DFT results

crystal	space group	method	remark	energy of mixing from BaTiO3 and BaSnO3 in the P4mm structure [meV/atom]
barium titanium tin oxide (Ba2TiSnO6)	Fm-3m	rigid-ion Morse (force field)	doubtful	-4.993